- Cd$_{5}$SSe$_{4}$ [#160]: DFT-PBE (remark: without LO-TO splitting) ω$_{max}$(Γ) 261 cm⁻¹
- Fe2Ni3Al5 [C2/m]: PET-OMat-S (machine-learned potential) (remark: without LO-TO splitting) ω$_{max}$(Γ) 369 cm⁻¹
- CoCuSn$_{2}$ [#164]: PET-OMat-S (machine-learned potential) (remark: without LO-TO splitting) ω$_{max}$(Γ) 229 cm⁻¹
- Sn$_{4}$GeS$_{3}$Te$_{2}$ [#160]: MACE-MPA-0 (machine-learned potential) (remark: without LO-TO splitting) ω$_{max}$(Γ) 234 cm⁻¹
- TaVP2 [Imm2]: DFT-PBE (remark: without LO-TO splitting) ω$_{max}$(Γ) 401 cm⁻¹
- CuSn$_{4}$ [#68]: PET-OMat-S (machine-learned potential) (remark: without LO-TO splitting) ω$_{max}$(Γ) 148 cm⁻¹
- WGeSi [#63]: DFT-PBE (remark: without LO-TO splitting) ω$_{max}$(Γ) 366 cm⁻¹
- BaHfO2 [R3m]: MACE-MPA-0 (machine-learned potential) (remark: without LO-TO splitting) ω$_{max}$(Γ) 570 cm⁻¹
- Ga4N3Cl3 [Cm]: MACE-MPA-0+D3(BJ) (machine-learned potential) (remark: without LO-TO splitting) ω$_{max}$(Γ) 682 cm⁻¹
- WMoN$_{2}$ [#194]: PET-OMat-S (machine-learned potential) (remark: without LO-TO splitting) ω$_{max}$(Γ) 631 cm⁻¹
- FeCoNi [#107]: SevenNet-0 (machine-learned potential) (remark: doubtful: it relaxed to a cell whose proportions differ from the given one's by over 8%; without LO-TO splitting) ω$_{max}$(Γ) 239 cm⁻¹
- IrCo$_{6}$ [#148]: PET-OMat-S (machine-learned potential) (remark: without LO-TO splitting) ω$_{max}$(Γ) 234 cm⁻¹
- Bi$_{2}$Sb$_{4}$Se$_{2}$Te$_{7}$ [#8]: SevenNet-0+D3(BJ) (machine-learned potential) (remark: without LO-TO splitting) ω$_{max}$(Γ) 167 cm⁻¹
- TiVO4 [P-421m]: DFT-PBEsol (remark: without LO-TO splitting) ω$_{max}$(Γ) 737 cm⁻¹
- AuCuSnBi [#156]: DFT-PBE (remark: without LO-TO splitting) ω$_{max}$(Γ) 177 cm⁻¹
- PtCdPb [F-43m]: MACE-MPA-0 (machine-learned potential) (remark: without LO-TO splitting) ω$_{max}$(Γ) 98 cm⁻¹
- NbW4 [R-3m]: MACE-MPA-0 (machine-learned potential) (remark: without LO-TO splitting) ω$_{max}$(Γ) 243 cm⁻¹
- rhombohedral graphite (C) [R-3m], sheet, 3 layers: rev-vdW-DF2 (remark: without LO-TO splitting) ω$_{max}$(Γ) 1565 cm⁻¹
- CoPt [#51]: MEAM (force field) (remark: without LO-TO splitting) ω$_{max}$(Γ) 220 cm⁻¹
- Pb$_{5}$S$_{4}$Se [#139]: DFT (LDA) (remark: without LO-TO splitting) ω$_{max}$(Γ) 220 cm⁻¹
- TiMoN [I41md]: MACE-MPA-0 (machine-learned potential) (remark: without LO-TO splitting) ω$_{max}$(Γ) 528 cm⁻¹
- CrMoN$_{2}$ [#194]: PET-OMat-S (machine-learned potential) (remark: without LO-TO splitting) ω$_{max}$(Γ) 612 cm⁻¹
- IrPtGeSi [#11]: PET-OMat-S (machine-learned potential) (remark: without LO-TO splitting) ω$_{max}$(Γ) 397 cm⁻¹
- In$_{4}$AlP$_{3}$As$_{2}$ [#160]: DFT (LDA) (remark: without LO-TO splitting) ω$_{max}$(Γ) 377 cm⁻¹